[r²SCAN+SOC] Zr10AlSnSb4 (C2), neutral Zr-on-Sb antisite, 32-atom cell, from the pure elements (remark: doubtful: it includes the strain energy of another functional's geometry): formation energy = 3.0 eV
[rVV10] monoclinic AsNbSe5 (No. 11), free-standing 2D crystal, 2 monolayers: cleavage energy = 0.5 J/m²